Calculated properties

| Crystal | Symmetry | Case | Functional | Remark | Result | measured |
|---|---|---|---|---|---|---|
| MgCo2O4 | Fd-3m | - | PBE+U | - | lattice parameter a 8.155 Å | a = 8.11 Å (spinel) |
| Zn2Hg4S3Te3 | No. 156 | - | PBE | doubtful: it includes the strain energy of another functional's geometry | formation enthalpy -0.28 eV atom⁻¹ | - |
| ordered Ga0.75Al0.25As | No. 156 | ε_[0001] = +3.6%, uniaxial | r²SCAN | without LO-TO splitting | ω_max(Γ) 352 cm⁻¹ | - |
| strontium hafnium ruthenium oxide (Sr2HfRuO6) | No. 87 | ε_[100] = +1.6%, uniaxial | PBEsol | - | density of electronic states g(E) within roughly 0.2 eV on either side of the Fermi level 0.270 states/eV per atom; degree of spin polarisation around E_F -91.80 %; largest atomic spin magnetic moment 1.382 Bohr magnetons; total energy per atom referenced to zero strain 1.905 meV per atom; uniaxial stress (+ tensile, − compressive) 3.216 GPa | - |
| ordered In0.5Al0.5P0.5Sb0.5 | No. 160 | - | SevenNet-l3i5 (machine-learned potential) | - | volume per atom 28.5 Å^3/atom | - |
| ordered W0.5Mo0.5SeTe | No. 6 | +2% strain along the [100] axis, no transverse cell relaxation | rev-vdW-DF2 | - | density of electronic states g(E) within roughly 0.4 eV on either side of the Fermi level 0.329 states/eV per atom; total energy per atom referenced to zero strain 4.563 meV per atom; uniaxial stress (+ tensile, − compressive) 3.133 GPa | - |
| MoSSe | No. 186 | +1.6% strain along the [1-100] axis, no transverse cell relaxation | TASK | - | m_h* (harmonic average over directions) 0.698 m₀ | - |
| iron cobalt nickel boride (Fe2CoNiB4) | No. 6 | biaxially strained by +2% in the (010) plane | PBEsol | - | volume per atom 7.8 Å^3/atom | - |
| Ca-Zn-Pb compound CaZn2Pb2 | No. 129 | - | PBE | - | volume per atom 26.9 Å^3/atom | - |
| Cu3NbSe3S | No. 160 | biaxially strained by +2% in the (11-20) plane, cell otherwise fixed | r²SCAN | - | m_h* (harmonic average over directions) 0.682 m₀; total energy per atom referenced to zero strain 4.958 meV per atom; mean in-plane stress σ_∥ (positive = tensile) 1.714 GPa | - |
| tantalum niobium phosphide (TaNb2P3) | No. 38 | - | r²SCAN | - | formation enthalpy -1.07 eV atom⁻¹ | - |
| ordered In0.5Ga0.5O | No. 99 | - | LDA | - | volume per atom 14.6 Å^3/atom | - |